Calculated properties

amorphous InGaZnO4 (cooled at 3 K/ps), In atom (bonded to 6 O; 1.90 Å from the defect) at an O vacancy (charge +2; the missing O was bonded to 3 In; nearest metals In at 1.9 Å, In at 2.3 Å, In at 2.3 Å, Ga at 3.0 Å and Ga at 3.5 Å) by r2SCAN (remark: not checked against measurements; a learned potential made the glass; without the cell's charged background, about 0.2 eV higher per unit of positive charge; with the core hole its sign may differ) → initial-state In 1s binding energy relative to the average for indium in the defect-free film 0.22 eV, ΔEB(In 1s, initial state) with respect to the same site in the defect-free cell 0.08 eV
SiCl₂F adsorbed on the Si-terminated C54 TiSi₂(111) surface by RPBE//rev-vdW-DF2 (remark: the same calculation in rev-vdW-DF2 missed its lab check) → E_f (vs. HF(g), SiH₄(g), HCl(g), H₂(g)) -2.54 eV